{"formula": "NbRh6Ge6", "sg": "P6/mmm", "xc": "MACE-MPA-0 (machine-learned potential)", "C44 [GPa]": 51.29}
{"formula": "Au4NBr", "sg": "No. 215", "xc": "DFT-PBEsol", "C44 [GPa]": 3.35, "Poisson's ratio νH in the Hill approximation": 0.482, "isotropic aggregate VP [km s⁻¹]": 2.719, "transverse sound velocity vt of the polycrystalline aggregate [km s⁻¹]": 0.509, "Debye temperature from elastic constants [K]": 61.81}
{"formula": "Gd2AsO2", "sg": "No. 139", "xc": "MACE-MPA-0 (machine-learned potential)", "C44 [GPa]": 0.41, "Poisson's ratio νH in the Hill approximation": 0.423}
{"formula": "ordered Hf0.8Ti0.2C", "sg": "No. 166", "xc": "SevenNet-l3i5 (machine-learned potential)", "C44 [GPa]": 187.1, "Poisson's ratio νH in the Hill approximation": 0.209, "isotropic aggregate VP [km s⁻¹]": 6.490, "transverse sound velocity vt of the polycrystalline aggregate [km s⁻¹]": 3.934, "Debye temperature from elastic constants [K]": 563.9}